First-principles data

Calculations on TiS2 [R-3m] with r²SCAN+D4 yield a computed excess of a free layer's least direct gap over its band gap of 0.32 eV, a depth of a free layer's highest filled level below the vacuum's of 6.08 eV, a step in the vacuum level across a free layer of 0.00 eV, a computed excess of a free layer's band gap over the crystal's of 0.18 eV and a net moment of a free layer of 0 μB per nm².
Calculations on braggite PdPt<sub>3</sub>S<sub>4</sub> (temperature: 300) with Boltzmann equation in r²SCAN yield a mean lattice thermal conductivity in r2SCAN at 300 K of 26.9 W/(m K), a lattice thermal conductivity in its worst direction at 300 K by the Boltzmann equation in r2SCAN of 24.15 W/(m K), a ratio of the best direction's lattice thermal conductivity to the worst's at 300 K by the Boltzmann equation in r2SCAN of 1.17, a mean width of the phonons, as a share of their frequency, at 300 K by the Boltzmann equation in r2SCAN of 0.19 % and a share of the lattice thermal conductivity that is tunnelling between modes at 300 K by the Boltzmann equation in r2SCAN of 0.43 %.
Calculations on Hf2B2N [R-3m] with Ziman's formula (on r²SCAN's electron-phonon coupling, with PBEsol's spin-orbit correction) yield a rise of the phonon-limited resistivity with temperature at 300 K in r2SCAN, with any correction for spin-orbit coupling of 0.453 % per K.
With Boltzmann equation in r²SCAN, with Ba's mass set to 300, we obtain for BaSi<sub>4</sub>O<sub>9</sub> [No. 188] (temperature: 300, mass of: Ba, mass: 300.0) a mean lattice thermal conductivity at 300 K by the Boltzmann equation in r2SCAN, with one element's mass changed of 4.93 W/(m K), a lattice thermal conductivity in its best direction at 300 K by the Boltzmann equation in r2SCAN, with one element's mass changed of 8.41 W/(m K), a lattice thermal conductivity in its worst direction at 300 K by the Boltzmann equation in r2SCAN, with one element's mass changed of 3.19 W/(m K), a ratio of the best direction's lattice thermal conductivity to the worst's at 300 K by the Boltzmann equation in r2SCAN, with one element's mass changed of 2.63, a mean lattice thermal conductivity with one isotope of each element at 300 K by the Boltzmann equation in r2SCAN, with one element's mass changed of 5.04 W/(m K) and a mean width of the phonons, as a share of their frequency, at 300 K by the Boltzmann equation in r2SCAN, with one element's mass changed of 1.43 %.
Calculations on BaPbSn2O6 [R3] with DD-r²SCANH with spin-orbit coupling yield a computed band gap of 3.51 eV.
Calculations on TlInF<sub>6</sub> [No. 31] with r2SCAN yield a bulk modulus of 80 GPa.
With r2SCAN, we obtain for KMo3Se3 [P63/m] a least plasma energy over polarisations of 0.04 eV, a ratio of the second-greatest to the greatest of the three principal plasma energies of 0.01, a share of sunlight that a flat surface absorbs of 65 %, a transmittance of daylight through a film 200 nm thick of 2 %, a plasmonic quality −ε1/ε2 at 555 nm of 0.00 and a reflectance at 555 nm of 38 %.
With Ziman's formula (on r²SCAN's electron-phonon coupling, with PBEsol's spin-orbit correction), we obtain for Os<sub>2</sub>O<sub>3</sub>Br<sub>4</sub> [No. 47] (spin-orbit: if heavy) a rise of the phonon-limited resistivity with temperature at 300 K in r2SCAN, with any correction for spin-orbit coupling of 0.422 % per K.